formula & case & theory & remark & result \\
\hline
gaseous AsO2Cl⁺ & doublet, cation of: chlorodioxoarsenic & ωB97X-D3(BJ) & - & shortest centre–ligand As–O bond distance 1.575 Å; longest center-to-ligand As–O distance 1.721 Å; arsenic–chlorine distance 2.028 Å; θ_min(Cl–As–O) 105 deg; maximum Cl–As–O valence angle 131 deg; angle O-As-O 124 deg \\
gaseous As(OMe)3⁻ & doublet, anion of: trimethoxyarsine & ωB97X-D3(BJ) & the ion is at best metastable & shortest centre–ligand As–O bond distance 1.819 Å; longest center-to-ligand As–O distance 2.054 Å; minimum O-As-O angle 86 deg; largest O–As–O bond angle 173 deg \\
gaseous AsO(OH)2 & name: dihydroxooxoarsenic & ωB97X-D3(BJ) & - & shortest centre–ligand As–O bond distance 1.640 Å; longest center-to-ligand As–O distance 1.773 Å; minimum O-As-O angle 97 deg; largest O–As–O bond angle 114 deg \\